Calculations on a C atom (in C4H12NSi; bonded to 3 H and C; one of 3 alike) of reacted SiH2(NHtBu)2 (split into C4H12NSi (on Hf and O) and C4H10N (on Hf)) on clean (-111)-oriented monoclinic HfO2 surface (areal coverage of 0.76 per square nanometer) with PBEsol ΔSCF on r²SCAN+rVV10 geometries (remark: not checked against measurements; other products may be lower) yield a core-level C 1s binding-energy shift (relative to C bonded to 3 H and C in gaseous SiH2(NHtBu)2) of 0.23 eV. Calculations on a C atom (bonded to 3 H and Ga; one of 3 alike) of intact adsorbed GaMe3 on am-Al2O3 with a surface OH concentration of 7.2 per nm² (areal coverage of 0.90 per square nanometer) with HSE06 ΔSCF on r²SCAN+rVV10 geometries (remark: not checked against measurements; one small patch, and a learned potential made the glass; the surface is metastable, as it has a lower form; a bond of the surface opens) yield a core-level C 1s binding-energy shift (relative to C bonded to 3 H and Ga in gaseous GaMe3) of -1.41 eV.